Simulation summary

LaYSc2O6 [P4/mmm] by GW (G0W0@HSE06) => calculated band gap 4.14 eV
CS2 [Cmce], +4.5% biaxial strain in the (010) plane by HSE06+D3 => calculated band gap 4.33 eV
gold monocyanide (AuCN) [P6mm] by HSE06+D3 => calculated band gap 2.46 eV
Mo$_{2}$Hf$_{3}$C$_{2}$N$_{3}$ [R3m], P = 2.5 GPa by DFT-HSE06 => calculated band gap 0.00 eV
Al$_{2}$AuS$_{3}$I [Cm] by DFT-HSE06 => calculated band gap 2.31 eV
Pb$_{3}$Se$_{4}$ [C2/m], keeping the Sn$_{3}$Se$_{4}$ lattice by r²SCAN+D3(BJ) => calculated band gap 0.00 eV
Ni$_{3}$PtCo$_{2}$Mn$_{2}$ [C2/m] by DFT-HSE06 (remark: not the ground state) => calculated band gap 0.00 eV
ordered Cs$_{0.5}$Rb$_{0.5}$BaP [P$\bar{4}$m2] by DFT-r2SCAN => calculated band gap 1.13 eV
Ta3B2 [P4/mbm], -1.5% biaxial strain in the (110) plane by SG4 => calculated band gap 0.00 eV
NiMoV$_{3}$Ti$_{3}$ [R$\bar{3}$] by DFT-HSE06 => calculated band gap 0.00 eV
NiVSrAs$_{2}$ [I$\bar{4}$m2] by DFT-HSE06 => calculated band gap 0.00 eV
AlInSe$_{3}$ [Cmc2$_{1}$] by rev-vdW-DF2 => calculated band gap 0.93 eV
cobalt phosphoselenide (CoPSe) [P2$_{1}$/c], P = 12 GPa by SCAN => calculated band gap 0.38 eV
Ag5Ni3 [P2/m] by HSE03 => calculated band gap 0.00 eV
GaAlSb2 [P-4m2], P-4m2 order with 67% unlike pairs by DFT-PBEsol => calculated band gap 0.40 eV
SnAs$_{2}$O$_{7}$ [P6$_{3}$/m] by DFT-HSE06 => calculated band gap 4.61 eV